## GaAlIn2P4 (space group No. 115), superlattice, 1/1 stacking
GGA-PBEsol results
mh* (harmonic average over directions): 0.204 mₑ

## Nb2ScLaO8 (space group No. 8)
SevenNet-l3i5 (machine-learned potential) results
GH: 43.81 GPa
polycrystalline Young's modulus (Hill): 111.0 GPa
highest Gamma-point phonon wavenumber of the calculated cell: 883.5 cm^-1
νH: 0.267
longitudinal sound speed in the polycrystalline material: 5.316 km s⁻¹
shear sound speed (polycrystalline): 2.997 km s⁻¹

## NiV6Si (space group No. 200), superlattice, 1/1 stacking
MACE-MPA-0 (machine-learned potential) results
E_form: -0.30 eV atom⁻¹

## Ta2ZrHfSe8 (space group No. 10)
r2SCAN+D3(BJ) results
Ta–neighbour distance averaged over the 6 closest atoms: 2.606 Å

## FeCo2BSn (space group P4/mmm)
LDA results
DOS near EF (about ±0.4 eV): 0.852 states/eV per atom
spin polarization around the Fermi energy: -11.74 %
largest local spin magnetic moment μ_spin: 0.219 μB

## Bi2MnTe4, free-standing 2D crystal, two stacked monolayers, same orientation, tellurium above deeper-lying tellurium
vdW-DF-cx results
ionization energy: 4.52 eV

## MoTeSe (space group P63mc)
GGA-PBE results
conduction-band effective mass: 0.55 mₑ

## PtO2, free-standing 2D crystal, two stacked monolayers, same orientation, oxygen above deeper-lying oxygen
LDA results
calculated Eg^dir: 1.938 eV

## MnPdNi2 (space group I-4m2)
GGA-PBEsol results
remark: not the ground state
V/N: 12.1 Å³ per atom

## InBNSb (space group No. 160)
GGA-PBE results
calculated bandgap energy: 0.00 eV

## ordered PdGe0.5Si0.5 (space group No. 26)
r²SCAN results
remark: doubtful: it includes the strain energy of another functional's geometry
E_form: -0.45 eV atom⁻¹

## Ni2CuGe2 (space group No. 51)
SevenNet-l3i5 (machine-learned potential) results
E_form: -0.24 eV atom⁻¹